HSE03 run on orthorhombic Be1 Mn4 Sn7 in Imm2, distant dopant pair finished: N(E) within ~0.4 eV of E_F = 0.448 states/eV per atom, near-E_F spin polarization = -27.69 %, maximum site-projected spin moment = 3.687 μ_B
SG4 run on tetragonal Al5 Pd1 Y1 in P4/mmm finished: N(E) within ~0.4 eV of E_F = 0.317 states/eV per atom
HSE06 run on triclinic Ba1 Ir1 O5 in P-1 finished: N(E) within ~0.4 eV of E_F = 0.256 states/eV per atom
r2SCAN+rVV10 run on trigonal Ag3 Co4 Ir1(11-20) slab in P3m1, film 6.7 angstroms in thickness finished: work function = 4.38 eV
PBEsol run on trigonal C2 Mo1 Ta3 in P3m1, neutral Mo monovacancy, 24-atom host supercell finished: N(E) within ~0.4 eV of E_F = 0.412 states/eV per atom
PBEsol run on Hf2FePtSb2 in I-42d finished: volume per atom = 19.5 Å³/atom
LDA run on Hf1 S6 Zr2, nanosheet finished: CBM depth below vacuum = 5.55 eV
r2SCAN run on cubic Cr1 H6 Rb3(110) slab in Fm-3m, film 9.3 angstroms in thickness finished: surface formation energy = 0.39 J/m2
r2SCAN run on monoclinic Ga2 Ge1 Sn5 Ti4 in Cm finished: enthalpy of formation = -0.25 eV/atom
PBEsol run on monoclinic Hf2 N2 Ti1 in C2/m finished: reflectance (589 nm) = 51.21 %, refractive index at a wavelength of 589 nm = 2.798, absorption index k at 589 nm = 2.918, refractive index at a wavelength of 193 nm = 1.926, absorption index k at 193 nm = 1.661
MS2 run on cubic Mo1 V1 in Pm-3m finished: N(E) within ~0.4 eV of E_F = 0.869 states/eV per atom
HSE06 run on Sr2SbBr in I41/amd finished: enthalpy of formation = -1.66 eV/atom
WC run on cubic strontium titanium oxide, Mn atom occupying a Ti lattice site, 1 out of 8 finished: total spin magnetic moment of the cell = 3 μ_B, maximum site-projected spin moment = 2.522 μ_B
optB88-vdW run on rhombohedral Al1 Pt2 Y1(11-20) slab in R-3m, film 4.3 angstroms in thickness (remark: doubtful: it includes the strain energy of another functional's geometry) finished: surface formation energy = 1.55 J/m2
PET-MAD-S 1.6 (machine-learned potential) run on Ti8PbO9 in R3m, middle pair finished: defect–defect interaction energy (negative if attractive) = -0.971 eV
PBEsol+D3 run on tetragonal Cd2 Cu1 Ga1 Te4 in I-42m finished: directionally averaged hole effective mass (harmonic mean) = 0.119 m0